{"compound": "MgHg2MnTe4", "space_group": "P-4m2", "method": "PET-OMat-S (machine-learned potential)", "remark": "not the ground state", "G_VRH [GPa]": 12.49, "Young's modulus E in the Hill approximation [GPa]": 33.53, "elastic stiffness c11 [GPa]": 57.02, "elastic stiffness c12 [GPa]": 20.37, "elastic stiffness c13 [GPa]": 30.35, "elastic stiffness c33 [GPa]": 42.47}
{"compound": "Mn4ZnAl", "space_group": "Cmmm", "method": "PET-OMat-S (machine-learned potential)", "G_VRH [GPa]": 110.2, "Young's modulus E in the Hill approximation [GPa]": 276.7, "ν_H": 0.256, "longitudinal wave velocity of the polycrystalline aggregate [km s⁻¹]": 6.737, "aggregate shear-wave velocity V_S [km s⁻¹]": 3.860, "Debye temperature (elastic) [K]": 562.6}
{"compound": "BaCdOS", "space_group": "P63mc", "method": "DFT (PBEsol)", "G_VRH [GPa]": 21.97, "Young's modulus E in the Hill approximation [GPa]": 58.36, "elastic stiffness c11 [GPa]": 96.04, "elastic stiffness c12 [GPa]": 51.40, "elastic stiffness c13 [GPa]": 41.64}
{"compound": "Ga₂GeTe", "space_group": "I-42d", "method": "DFT (PBEsol)", "G_VRH [GPa]": 30.21, "Young's modulus E in the Hill approximation [GPa]": 75.80, "elastic stiffness c11 [GPa]": 79.01, "elastic stiffness c12 [GPa]": 38.24, "elastic stiffness c13 [GPa]": 36.91}
{"compound": "Mg6ZrTe8", "space_group": "Fm-3m", "method": "PET-OMAD-S+D3(BJ) (machine-learned potential)", "G_VRH [GPa]": 28.60, "Young's modulus E in the Hill approximation [GPa]": 71.78, "elastic stiffness c11 [GPa]": 105.5, "elastic stiffness c12 [GPa]": 20.48, "elastic stiffness c44 [GPa]": 21.81, "ν_H": 0.255}
{"compound": "FeRh3AlGa", "space_group": "I4/mmm", "method": "PET-OMat-S (machine-learned potential)", "G_VRH [GPa]": 79.72, "Young's modulus E in the Hill approximation [GPa]": 209.0, "ω_max(Γ) of the simulation cell [cm-1]": 313.1, "formation energy referenced to the P4/mmm phases of FeRh₃Al₂ and FeRh₃Ga₂ [meV atom⁻¹]": 1.101, "ν_H": 0.311, "longitudinal wave velocity of the polycrystalline aggregate [km s⁻¹]": 5.577}
{"compound": "rubidium lithium indium chloride RbLi₂InCl₆", "space_group": "R-3", "method": "PET-MAD-S 1.6 (machine-learned potential)", "G_VRH [GPa]": 7.40, "Young's modulus E in the Hill approximation [GPa]": 19.45, "elastic stiffness c11 [GPa]": 38.04, "elastic stiffness c12 [GPa]": 12.29, "elastic stiffness c13 [GPa]": 8.89, "elastic stiffness c33 [GPa]": 25.08}
{"compound": "Cd2HgS2Te", "space_group": "I-4m2", "method": "Stillinger-Weber (force field)", "G_VRH [GPa]": 25.38, "Young's modulus E in the Hill approximation [GPa]": 65.95, "elastic stiffness c11 [GPa]": 85.58, "elastic stiffness c12 [GPa]": 32.92, "elastic stiffness c13 [GPa]": 43.01, "elastic stiffness c33 [GPa]": 83.84}